Simulation summary

With r2SCAN+rVV10 shifted to the HSE06 gap, we obtain for As₂K₃Na₂Rb [#156] a refractive index n (λ → ∞) of 2.55, a clamped-ion dielectric permittivity ε(∞) of 6.50, a refractive index at 589 nm of 3.15, an optical anisotropy Δn in the long-wavelength limit of 0.048, a refractive-index anisotropy at 589 nm of 0.035 and a photon energy at which the direct absorption coefficient reaches 1 μm⁻¹ of 0.98 eV. Calculations on Nb₆PtTi₂ [#12] with DFT-r2SCAN yield a DOS(E_F) of 1.09 per eV per atom. With DFT-r2SCAN, we obtain for Ir₂Ni₂Ru [#71] a Ru quadrupolar coupling magnitude of 27.7 MHz and a highest Ru NQR frequency of 8.32 MHz. With r2SCAN+rVV10, we obtain for AuBa₂Bi₃ [#25] a theoretical E_gap with SO coupling of 0.00 eV. Calculations on Cu₂InSc [#194] with DFT-r2SCAN yield a ratio of absorption cross-section to particle volume for a small sphere suspended in water at wavelengths of 400 to 700 nm of 16 μm²/μm³ and a ratio of absorption cross-section to particle volume for a small sphere suspended in water at wavelengths of 700 to 1350 nm of 8.8 μm²/μm³. Calculations on Nb₂RhTa₂ [#139] with DFT-r2SCAN yield a Nb quadrupolar coupling magnitude of 33.8 MHz, a highest Nb NQR frequency of 5.63 MHz, a principal component of the electric field gradient at the rhodium site of -11.4 ×10²¹ V/m² and an EFG asymmetry parameter η at the Rh site of 0.00. Calculations on Ga₂Ir₂Mg [#127] with DFT-r2SCAN yield a maximum ρλ over the transport axes of 18.0 ×10⁻¹⁶ Ω m². Calculations on Cu₅VZn₄ [#123] with DFT-r2SCAN yield a principal component of the electric field gradient at the vanadium site of 2.40 ×10²¹ V/m², an EFG asymmetry parameter η at the V site of 0.00, a V quadrupolar coupling magnitude of 3.02 MHz and a highest V NQR frequency of 0.646 MHz. Calculations on CaPd₃Y₂ [#123] with DFT-r2SCAN yield a distance between the nearest yttrium and palladium atoms of 2.94 Å and a distance between the nearest calcium and palladium atoms of 3.15 Å. With r2SCAN+U, we obtain for MnO₁₂P₄ [#4] a b-axis hole mass m_h,b of 14 m_e and a hole band mass in a direction inclined at 3° to [100] of 38 m_e. Calculations on BiInO₂ [#194] with DFT-r2SCAN yield a principal component of the electric field gradient at the bismuth site of 91.6 ×10²¹ V/m², an EFG asymmetry parameter η at the Bi site of 0.00, a Bi quadrupolar coupling magnitude of 935 MHz, a highest Bi NQR frequency of 156 MHz, a principal component of the electric field gradient at the indium site of 8.43 ×10²¹ V/m² and an EFG asymmetry parameter η at the In site of 0.00. Calculations on Au₃FePd₂ [#2] with DFT-r2SCAN yield a stiffness matrix element C11 of 233 GPa, a stiffness matrix element C12 of 127 GPa, a stiffness matrix element C13 of 129 GPa, a stiffness matrix element C22 of 226 GPa, a stiffness matrix element C23 of 147 GPa and a stiffness matrix element C33 of 217 GPa.